- AgC$_4$N$_3$ (Ima2), -0.8% (010) biaxial strain: MACE-MPA-0+D3(BJ) (machine-learned potential) volume per atom 14.9 Å³ per atom
- ordered Sc$_{4.5}$In$_{1.5}$N (P-3m1): GGA-PBEsol bulk modulus K 91 GPa
- ordered Ga$_{0.5}$Al$_{0.5}$As (P-4m2): GGA-PBEsol lattice constant a 4.012 Å, unit-cell edge length c 11.31 Å, ρ 4.499 g/cm3, mean NN distance 2.453 Å, smallest first-neighbour distance of arsenic 2.451 Å, maximum distance from As to its first-shell neighbors 2.456 Å
- In$_5$CuPd$_4$ (P3m1), -1% (0001) biaxial strain: PET-MAD-S 1.6 (machine-learned potential) strain energy per atom 0.822 meV per atom, average in-plane stress (tensile positive) -0.719 GPa
- Pb$_3$CdZr$_5$ (P6$_3$/mcm), -1% (0001) biaxial strain: r2SCAN meta-GGA lattice constant a 8.789 Å, unit-cell edge length c 6.033 Å, ρ 9.792 g/cm3, mean NN distance 2.953 Å, smallest first-neighbour distance of cadmium 2.894 Å, maximum distance from Cd to its first-shell neighbors 3.017 Å
- corundum-type V2O3 (R-3c), +0.5% biaxial strain in the (11-20) plane: HSE06 hybrid DFT magnetic moment 0.80 μB per atom
- BaZnPbGa2 (Imm2): PET-OMAD-S (machine-learned potential) formation energy -0.35 eV atom⁻¹
- In$_2$La (Cmmm): GGA-PBEsol (remark: doubtful) near-Fermi-level density of states (DOS, window half-width ≈ 0.4 eV) 0.597 states/eV per atom
- C$_8$H$_9$NOSe (P-1), 1.5 GPa: B1WC calculated smallest direct gap 4.071 eV
- ScPo (P63/mmc): HSE06 hybrid DFT near-Fermi-level density of states (DOS, window half-width ≈ 0.2 eV) 0.700 states/eV per atom
- ordered CdSe$_{0.5}$Te$_{0.5}$ (R3m), same cell size and shape as Hg$_2$SeTe: B1WC calculated smallest direct gap 0.993 eV
- Cd3PbS4 (Pm-3m): r2SCAN meta-GGA near-Fermi-level density of states (DOS, window half-width ≈ 0.2 eV) 0.105 states/eV per atom, modulus of rigidity (Hill average) 34.02 GPa, Hill-averaged Young's modulus 88.23 GPa, single-crystal elastic constant C11 130.4 GPa, single-crystal elastic constant C12 43.26 GPa, single-crystal elastic constant C44 28.82 GPa